TaRu2N3 [P-3m1] (at 9 GPa) was studied in PBEsol (remark: doubtful), where its density of states within about 0.2 eV of the Fermi energy equals 0.291 states/eV per atom.
Cd3F2Br2Cl2 [Fmmm] (+2% uniaxial strain along [010]) was studied in PBEsol, where its strain energy per atom equals 1.320 meV atom⁻¹ and its uniaxial stress σ (positive in tension) equals 0.733 GPa.
ordered Zr0.75Hf0.25O2 [Amm2] was studied in PBEsol, where its effective mass of electrons equals 0.79 m₀.
Within PBE, ordered ZrS0.5Se1.5 [P-3m1] (remark: doubtful) is found to have a density of states within about 0.4 eV of the Fermi energy of 0.270 states/eV per atom.